When Ni2PdRuSi2 (space group #99) is calculated with hybrid DFT (HSE06), the calculated band gap is 0.00 eV.
When Mg3SnSeTe3 (space group #25) is calculated with DFT (r2SCAN), the hole mass (harmonic mean over directions) is 0.739 m_e.
When SnBaK2I6 (space group #146) (-0.8% [11-20] uniaxial strain) is calculated with DFT-PBEsol (remark: without LO-TO splitting), the highest zone-center phonon is 109 cm-1.
We ran r²SCAN+D4 on TlCuSSe (space group #24) and found that its volume is 23.6 Å³/atom.